At the r²SCAN+rVV10 level, SiSeF8 (P2_12_12_1) shows a formation energy per atom of -2.6 eV per atom.
At the r²SCAN level, Zr5Mg2O12 (P-1) shows a formation energy per atom of -3.5 eV per atom.
According to r²SCAN, NiCuCaTe3 (P3m1) has a formation energy per atom of -0.5 eV per atom.
At the r²SCAN+rVV10 level, Bi3Ni3Ti2 (P4/m) shows a formation energy per atom of -0.2 eV per atom.
At the r²SCAN level, TaCuF6 (I4/m) shows a formation energy per atom of -2.9 eV per atom.
At the r²SCAN level, TiSi2O5 (P-1) shows a formation energy per atom of -2.9 eV per atom.
According to r²SCAN+rVV10, Ba3Ti3O12B2 (P31m) (spin-restricted) has a formation energy per atom of -3.3 eV per atom.
Experimentally, MgCN2 (R-3m) has a formation enthalpy of -61 kcal/mol, or -0.661 eV/atom (298 K). According to r²SCAN+rVV10, MgCN2 (R-3m) has a formation energy per atom of -0.8 eV per atom.
At the r²SCAN+rVV10 level, SnGaNO4 (Pmn2_1) shows a formation energy per atom of -1.6 eV per atom.
At the r²SCAN level, Ru2Fe8Ba5As10 (I4/m) (spin-restricted) shows a formation energy per atom of -0.5 eV per atom.
When NiAs (hexagonal, P63/mmc) is measured, the formation enthalpy is -72 kJ/mol (298 K). At the r²SCAN+rVV10 level, nickeline (NiAs) (P63/mmc) (no spin) shows a formation energy per atom of -0.3 eV per atom.
At the r²SCAN+U level, V3GaO6 (Ia-3) shows a formation energy per atom of -2.4 eV per atom.
According to r²SCAN, NbAl3O6 (P1) has a formation energy per atom of -3.0 eV per atom.
According to r²SCAN+rVV10, RhYSe3 (Pnma) (spin-restricted) has a formation energy per atom of -1.3 eV per atom.
In experiments on SrZrO3 (Pnma), the formation enthalpy is -422.6 kcal/mol (298 K). At the r²SCAN level, SrZrO3 (C2/c) shows a formation energy per atom of -3.4 eV per atom.
At the r²SCAN level, Mn3Al2C (P4132) shows a formation energy per atom of -0.2 eV per atom.
At the r²SCAN level, PbPd9 (Cmmm) shows a formation energy per atom of -0.1 eV per atom.
According to r²SCAN+rVV10, Co3Bi (Cmcm) has a formation energy per atom of 0.4 eV per atom.
According to r²SCAN+rVV10, WSc2MgTe6 (P1) has a formation energy per atom of -0.9 eV per atom.
According to r²SCAN, V2CrFeK2O9 (P2_1/m) has a formation energy per atom of -2.3 eV per atom.
According to r²SCAN+rVV10, AlMgPO (P2) has a formation energy per atom of -1.8 eV per atom.
At the r²SCAN+rVV10 level, VIr2O7 (Pna2_1) shows a formation energy per atom of -1.4 eV per atom.
According to r²SCAN+rVV10, CoMgTe3 (P-3) has a formation energy per atom of -0.4 eV per atom.
According to r²SCAN, Mo3Al4B2 (C2/m) has a formation energy per atom of -0.4 eV per atom.
At the r²SCAN+U level, OsCrSr2O6 (P2_1/m) shows a formation energy per atom of -2.4 eV per atom.
According to r²SCAN, AlScMnYO6 (P31m) has a formation energy per atom of -3.3 eV per atom.
At the r²SCAN level, Hf2Nb3S2 (I4/mmm) shows a formation energy per atom of -0.9 eV per atom.
According to r²SCAN+U, ReFeMn2O6 (R3) has a formation energy per atom of -1.8 eV per atom.
According to r²SCAN, TiGe2N4 (R-3m) has a formation energy per atom of -0.6 eV per atom.
According to r²SCAN+rVV10, AuFe2As (Cm) has a formation energy per atom of 0.0 eV per atom.
At the r²SCAN+rVV10 level, NiAlSb (F-43m) shows a formation energy per atom of -0.4 eV per atom.
According to r²SCAN, CuBiBaF7 (Pna2_1) has a formation energy per atom of -2.9 eV per atom.